Calculated properties

[BLYP] HfPt8 in I4/mmm, neutral O interstitial, 27-atom cell: average DOS within approximately ±0.4 eV of the Fermi level = 0.882 states/eV per atom
[optPBE-vdW] Pt2PdZn4 in I4/mmm, Cd substituting for Zn, 1 in 16: average DOS within approximately ±0.4 eV of the Fermi level = 0.288 states/eV per atom